According to HSE06, the Cd_Bi defect in monoclinic Rh₃GeBi₂ [Cm] (on 1 of 12 sublattice sites) has an average DOS within approximately ±0.4 eV of the Fermi level of 0.392 states/eV per atom.
According to SevenNet-0 (machine-learned potential), a neutral Pt vacancy (next to 12 Pt) in Pt7Sn [Fm-3m] (32-atom cell, Pt-rich) has an energy of formation of 0.8 eV.
At the PET-OMat-S (machine-learned potential) level, the neutral v_Cu defect in rhombohedral Co₄NiCu₃ intermetallic [R3̄m] (vs. pure elements, 32 atoms/cell) shows an energy of formation of 1.3 eV.
At the r2SCAN+SOC level, a neutral Ba interstitial in Ba2Ag3ZnAl4 [P-4m2] (30-atom cell, from the pure elements) (remark: doubtful: it includes the strain energy of another functional's geometry) shows an energy of formation of 2.0 eV.
According to HSE06, the (010) surface plane of orthorhombic calcium lead telluride CaPb₂Te₃ [Immm] (16.0 Å thick layer) has a calculated lowest direct band-gap energy E_dir of 1.852 eV.
According to PET-OMat-S (machine-learned potential), the neutral Cu_La defect (20-fold site) in monoclinic La₃Ir₇Cu₂ intermetallic [C2/m] (vs. pure elements, 36 atoms/cell) has an energy of formation of 4.6 eV.
At the HSE06 level, the (100) surface plane of tetragonal ZrIn₂Al intermetallic [I4/mmm] (8.2 Å thick layer) shows a work function of 4.2 eV.
According to r2SCAN+D3(BJ), a sheet of PuI3 [Cmcm] (1 layer) has an ionization potential (IP) of 5.6 eV.
According to PET-OMat-S (machine-learned potential), the neutral Na_K defect in tetragonal KNaSmNbO₅ [P4/nmm] (vs. pure elements, 36 atoms/cell) has an energy of formation of 0.3 eV.
At the r²SCAN level, the I_Te defect in rhombohedral ordered ScTe₀.₅Se₀.₅ [R3m] (on 1 of 7 sublattice sites) shows a unit-cell edge length a of 3.900 angstrom, a lattice parameter c of 20.74 angstrom, a mean distance between the dopant and its 6 nearest neighbours of 3.069 angstrom and a per-atom volume change ΔV/V_0 of 0.421 %.
At the MACE-MPA-0 (machine-learned potential) level, monoclinic vanadium molybdenum tin telluride VMoSn₃Te₁₀ [Cm] shows a volume per atom of 30 Å³/atom.
According to r2SCAN+D3(BJ)-ATM, the P_Te defect in tetragonal copper cadmium tin telluride Cu₂CdSnTe₄ [I4̄2m] (on 1 of 16 sublattice sites) has a substitution energy of 0.6 eV.